First-principles data

crystal, space group, lab value, theory, formation enthalpy [eV per atom]
HoCoO3, Pnma, -, GGA-PBE, -2.3
B-type O3Sm2, -, "formation enthalpy = -1823 kJ/mol (monoclinic, 298 K)", "MACE-MPA-0 (a learned potential that was trained on PBE), at its own relaxed structure and not DFT's", -3.4
L21 GeRu2Ti, -, -, "PET-MAD (a learned potential that was trained on r2SCAN), at its own relaxed structure and not DFT's", -0.8
NaBa2Cu3S5 (sodium barium copper sulfide), C2/m, -, PBE+D3, -1.1